Computed values

DFT-PBE run on NaLi2TlTe3 in P4/mmm (remark: doubtful: the cell and its end members may not have kept one structure) finished: formation energy referenced to the Pm-3m phases of Li3TlTe3 and Na3TlTe3 = 4.200 meV per atom